Computed values

Formula & Symmetry & System & Method & Remark & Result \\
\hline
In-Ga-Zn oxide (amorphous, 10:1:1 metal atomic ratio) & - & In atom (with a share of the trapped electrons; neighbours O at 2.19, 2.23, 2.27, 2.34 and 2.53 Å; nearest metal In at 2.77 Å; 3.47 Å from the defect) at interstitial H (charge -1; as a hydroxyl; nearest metals In at 2.5 Å, In at 2.6 Å, In at 2.8 Å, In at 2.8 Å and Zn at 3.4 Å) & r2SCAN & not checked against measurements; a learned potential made the glass; it may ionize in a larger cell; metals trap two of the electrons, and in HSE06 such forms are almost never as stable as charge +1; without the cell's charged background, about 0.2 eV higher per unit of positive charge; with the core hole its sign may differ & initial-state ΔBE(In 1s) vs. the In mean in the defect-free film 0.41 eV; initial-state chemical shift of the In 1s XPS binding energy from the same atom's defect-free value 0.03 eV \\
amorphous In-Ga-Zn oxide (In:Ga:Zn = 1:1:2) & - & Zn atom (bonded to 4 O; to 5 O without the defect; 2.35 Å from the defect) at an O vacancy holding one H (charge -1; as H on metal; the missing O was bonded to 2 In and 2 Zn; nearest metals In at 1.7 Å, Zn at 1.9 Å, Zn at 2.0 Å, Zn at 2.6 Å and Zn at 3.3 Å) & r2SCAN & such values missed their lab check; a learned potential made the glass; it may ionize in a larger cell; metals trap two of the electrons, and in HSE06 such forms are almost never as stable as charge +1; includes a lasting rearrangement of the glass & electric quadrupole interaction constant C_Q(⁶⁷Zn) 30.9 MHz; EFG tensor asymmetry 0.63 \\
the gas-phase dissociative ionization e⁻ + Mo(NtBu) → Mo⁺ + NtBu + 2 e⁻ & - & - & PBE0-D3(BJ)//ωB97X-D3(BJ) & not checked against measurements; a ground state's spin is unsure & thermochemical threshold E$_{th}$(0 K) 10.16 eV \\
monoclinic zirconia & - & oxygen divacancy, charge -1, spin 1/2, on the O site with 4 Zr at a mean 2.21 Å and the O site with 4 Zr at a mean 2.21 Å, about Ci symmetry, nucleus: Zr with 6 O at 2.05 to 2.29 Å, 3.36 Å from the atom with the most spin, mean of 2 alike & r2SCAN on HSE06 geometries & hardly checked against measurements for such a metal; the orbital term is left out, and may be large; the isotropic part lacks core polarization; in a test radical the isotropic part was over 25% off the all-electron value & ⁹¹Zr dipolar hyperfine term T (A∥ = a$_{iso}$ + 2T) -3.44 MHz \\
the reaction CHNH2* → NH2* + CH* on Al/Sc-terminated Al3Sc(111) & - & - & optB88-vdW//rev-vdW-DF2 & not checked against measurements & ΔE$_{rxn}$ (species adsorbed separately) -0.52 eV \\
fluorinated β-Ga2O3(010), with 11.6 F per nm² & - & reaction Ga(PEt3)* + 3 F* → Ga vacancy + GaF3(PEt3)(g) at a top Ga atom (originally bonded to 3 F and 2 O), 1.37 nm² cell & ωB97M-V//r2SCAN+rVV10 & not checked against measurements; the surface is metastable, as it has a lower form & etch product desorption energy 5.62 eV \\
Si0.5Ge0.5(100)-(2×1), with one H on each dimer atom & - & Hf atom (in C6H18HfN3; bonded to 3 N, and to Si of the surface) of the adsorbed product of the step Si-H* + Hf(NMe2)4 → Si-Hf(NMe2)3* + HNMe2, coverage 0.82 per nm² & r2SCAN ΔSCF on r2SCAN+rVV10 geometries & its lab check passed, but had no case like this; one random arrangement of the alloy; its calibration, in a metal, may not carry over; the product may have lower forms; less sure for a transition metal in a compound & Hf 4f7/2 BE (vs. E$_{vac}$ of the adsorbate-free surface, one-point calibration to experiment) 20.02 eV \\
clean (111) surface of rhodium & - & O atom (bonded to C, and to Rh of the surface) of intact adsorbed HCOOH, surface coverage 1.01 nm⁻² & RPBE ΔSCF on r2SCAN+rVV10 geometries & at best metastable, as a reacted form is lower & O 1s core-level binding energy relative to E$_{F}$ (calibrated against one experimental peak) 532.15 eV \\
silicon (Si) & Fd$\bar{3}$m, No. 227 & ordered alloy with Sb on 1 of 16 Si sites, neutral Si$_{15}$Sb supercell, space group F$\bar{4}$3m, (111)[11$\bar{2}$] shear, all other stress components relaxed & r2SCAN & - & energy increase ΔE relative to the unsheared crystal at 1.4% shear strain 0.5 meV/atom; energy increase ΔE relative to the unsheared crystal at 3.5% shear strain 2.8 meV/atom; energy increase ΔE relative to the unsheared crystal at 7% shear strain 10.4 meV/atom; energy increase ΔE relative to the unsheared crystal at 10.5% shear strain 21.8 meV/atom; energy increase ΔE relative to the unsheared crystal at 14% shear strain 37.9 meV/atom; energy increase ΔE relative to the unsheared crystal at 17.5% shear strain 59.3 meV/atom \\
self-trapped-hole peroxide state (q = +2) in a-In-Ga-Zn-O with In:Ga:Zn = 3:1:1 & - & at most a few Å from an O site at E$_{VBM}$, starting coordination 1 × Zn (r = 1.93 Å) + 3 × In (r = 2.15, 2.22, 2.26 Å) & HSE06 (relaxed in HSE06) & a learned potential made the glass; not checked against measurements, and a related check on crystals missed; one site in one model & transition level ε(+2/0) measured down from the CBM 1.41 eV; transition level ε(+2/0) measured from the VBM 0.97 eV \\
Ge (Fd-3m) with Ga on 1.56% of the Ge sites (6.8×10²⁰ cm⁻³) & - & periodic array of neutral dopants, at the undoped r2SCAN lattice & r2SCAN & - & average linear lattice strain if the cell were allowed to relax 0.003 %; fractional lattice constant change divided by dopant number density 0.05 Å³ \\
the gas-phase abstraction MoO2I2 + CH3 → MoO2I + CH3I & - & - & PW6B95-D3(BJ)//ωB97X-D3(BJ) & the same calculation in ωB97M-V missed its lab check on activation energies; the saddle lies below the separated products; part of the path wasn't followed, so the barrier may be higher & transition-state enthalpy at 298 K (relative to the separated reactants, doublet path) 9.7 kJ/mol \\
Al5W & P6322 & W on Al's site, site of multiplicity 6 and symmetry .2. & r2SCAN + dilute-defect thermodynamics with r2SCAN vibrations & not checked against measurements & lg c$_{d}$ at thermal equilibrium, 400 °C, stoichiometric material, c$_{d}$ per lattice site -14.6; log₁₀ of the thermal-equilibrium defect concentration per lattice site at 400 °C for an 0.2 at.% Al excess -22.7; log₁₀ of the thermal-equilibrium defect concentration per lattice site at 400 °C for an 0.2 at.% W excess -5.0 \\
antipolar orthorhombic (Pbca) Hf0.5Zr0.5O2 with Ca on 3.12% of the cation sites and compensating vacancies on 1.56% of the O sites & - & clamped to the polar phase's (001) plane at +2% biaxial strain, in its own lowest orientation, one quasi-random Zr16Hf15CaO63 cell & PBEsol & not checked against measurements & ΔE vs. polar Pca21 film -23.7 meV per formula unit \\
the Σ11 (332)[1-10] symmetric tilt grain boundary in rock-salt TaC & - & - & r2SCAN & a lower structure may exist & largest interstitial site radius, taken to the nearest atomic centre rather than the atom's surface 2.06 angstrom \\
amorphous In-Ga-Zn oxide (In:Ga:Zn = 1:1:4) & - & Ga atom (bonded to 4 O; 3.34 Å from the defect) at interstitial H (charge -1; as H on metal; nearest metals Ga at 1.6 Å, Zn at 2.6 Å, Zn at 2.9 Å, Zn at 3.0 Å and Zn at 3.0 Å) & LAK on r2SCAN geometries & such values missed their lab check; a learned potential made the glass; usually not the lowest form at this charge & ⁷¹Ga quadrupolar coupling constant C_Q -8.8 MHz \\
bare W(110) & - & reaction [C2H3O2]* + Mo(C6H6)2 → [C2H3O2]Mo(C6H6)* + C6H6 at a full inhibitor layer of acetic acid (bound by AcOH → C2H3O2* + ½ H2; 7.4 per nm²), 1.48 nm² cell, gas at 10 Pa & transition-state theory on r2SCAN+rVV10 & not checked against measurements; with estimated vibrations & k$_{B}$ T² d ln k$_{des}$/dT for the gaseous product at 250 °C 0.62 eV; log10 of the product desorption prefactor in s⁻¹ (250 °C) 16.6; log10(k$_{des}$/s⁻¹) of the gaseous product at 250 °C 10.7 \\
OH-covered SiO$_{2}$ (101) surface (α-cristobalite model) with 4.9 (Si-O)3Si-OH groups per nm² & - & etch step (*O)3Si(OH) + HBr(g) → (*O)3SiBr + H2O(g) (HBr replacing OH), in-plane supercell area: 1.63 nm2 & rev-vdW-DF2//r2SCAN+rVV10 & r2SCAN+rVV10 missed its lab check on barriers & intrinsic activation energy (relative to the adsorbed reactant) 1.03 eV; TS energy relative to separated reactants 0.67 eV; barrier for the reverse step, starting from the adsorbed products 0.86 eV \\
cubic ceria & - & In dopant on a Ce site & HSE06 & this charge state isn't settled & distance between In and its nearest neighbor O in the +3 charge state 2.08 angstrom; Δr(In) from the lattice site, q = +3 0.57 angstrom \\
Lu2Ni12As7 & P-6 & r2SCAN structure & HSE06 & - & average carrier speed at the Fermi level 3.60 ×10⁵ m/s \\
AlAs & F-43m & interstitial H at the antiphase boundary on (110), after sliding sideways from the ideal structure, charge +1 & r2SCAN & - & distance between hydrogen and its closest atom at the energetically most favorable site in the fault 1.648 angstrom; H nearest-neighbour distance far from the fault plane 1.543 angstrom \\
aqueous complexation reaction [Co(H$_{2}$O)$_{6}$]³⁺ + C$_{5}$H$_{7}$O$_{2}$⁻ = [Co(C$_{5}$H$_{7}$O$_{2}$)(H$_{2}$O)$_{4}$]²⁺ + 2 H$_{2}$O & - & ligand, in any protonation state: acetylacetonate & PBE0-D3(BJ)/SMD//B3LYP-D4 with no outer waters & the same calculation in ωB97M-V/SMD missed its lab check; the method's mean absolute error on like measurements is 8.8 log units; a ligand is largely a radical, so the oxidation state is only formal & log₁₀ K$_{bind}$ (25 °C) 38.8 \\
single sulfur solute atom on a substitutional site 5.4 Å below the (100) surface of copper & - & - & RPBE on rescaled rev-vdW-DF2 geometries & the same calculation in rev-vdW-DF2 missed its lab check on pure metals & S_Cu defect formation energy with chemical potentials from gas-phase H$_{2}$S minus H$_{2}$ for S and the elemental solid for Cu 1.06 eV \\
dissociation of adsorbed AlH$_{3}$ into AlH$_{2}$* and H* on Al-terminated RuAl(100) & - & - & r2SCAN+rVV10//rev-vdW-DF2 & the same calculation in rev-vdW-DF2 missed its lab check & forward barrier E$_{a}$,fwd, referenced to the adsorbed reactant 1.09 eV; E$_{TS}$ relative to the gas-phase reactant -1.59 eV \\
tetragonal (P4mm) BaTiO$_{3}$(001) sandwiched between RuO$_{2}$-terminated SrRuO$_{3}$(001) electrodes under short-circuit conditions & - & thickness 25 cation planes, terminated by BaO, SrRuO$_{3}$ in the cubic perovskite structure strained to match the ferroelectric, abrupt junctions, single-domain state & r2SCAN+rVV10 & this method missed its lab check; sensitive to spin; a band edge is near the Fermi level in r2SCAN+rVV10, so carriers may spill into the film; includes any change in the interface's bonding & change in electron Schottky barrier height on polarization reversal (P away from minus toward the electrode) 0.91 eV; change in electron barrier height on polarisation reversal (away from the electrode minus towards it, rescaled to a thick film) 1.22 eV; effective electrode screening length (λ$_{eff}$) 0.157 angstrom \\
w-Al$_{0.67}$Sc$_{0.33}$N:Y with Y at 12.5% of cation sites & - & stress-free, single Al$_{26}$Sc$_{16}$Y$_{6}$N$_{48}$ special quasirandom structure, collective polarization reversal through the hexagonal-BN-like intermediate & r2SCAN+rVV10 & this method missed its lab check; real films switch at far lower fields & intrinsic E$_{c}$ from the steepest slope of the path (forward) 12.5 MV/cm; backward-switching intrinsic E$_{c}$, from the steepest gradient of the energy–polarization path 12.0 MV/cm \\
gaseous Ta(NMe2) & - & name: (dimethylamido)tantalum & ωB97X-D3(BJ) & - & zero-point energy correction 2.227 eV \\
gaseous AsH2(NHtBu) & - & name: (tert-butylamino)arsine & binary-encounter-Bethe (BEB) theory on Hartree-Fock orbitals with an ωB97M-V threshold & not checked against measurements & σ$_{max}$ (total electron-impact ionization) 17.4 Å²; electron energy E$_{max}$ at peak ionization cross section 72 eV \\
aqueous [Cu(C3H5O3)(H2O)4]⁺ & - & octahedral, doublet, ligand bound by 1 alcohol OH and 1 carboxyl O, protonated at coordinated alcohol O; ligand, in any protonation state: L-lactate & B3LYP-D4/C-PCM with no outer waters & - & bond distance d(O–H) for the H with the most positive atomic charge 0.973 angstrom; zero-point energy (ZPE) 476.7 kJ mol⁻¹; number of atoms coordinated to Cu 6 \\
ion-pair production in the gas phase (e + IrHCl2 → IrCl2⁺ + H⁻ + e) & - & - & PBE0-D3(BJ)//ωB97X-D3(BJ) & not checked against measurements & thermochemical threshold E$_{th}$(0 K) 11.88 eV \\
In-Ga-Zn oxide (amorphous, 1:4:1 metal atomic ratio) & - & O atom (bonded to 1 In and 2 Ga at 1.80 to 2.50 Å), pristine structure from quench run 1 & LAK on r2SCAN geometries & such values missed their lab check; a learned potential made the glass & oxygen-17 quadrupolar coupling C_Q 5.00 MHz \\
O$_{2}$(ads) → 2 O(ads) on Ir(111) with 9.7 preadsorbed O atoms per nm² & - & periodic surface cell of 1.03 square nanometres & harmonic transition-state theory on rev-vdW-DF2 & this method missed its lab check on clean surfaces' barriers; the barrier may be too high, as the path starts above the reactants' lowest state; the layer rearranges into a higher form than its reference, and a lower one may exist; the search may have missed a lower arrangement of the layer; any barrier to entering the layer is left out & log10 of the reactive sticking coefficient at 300 °C, neglecting site blocking by the layer -2.9 \\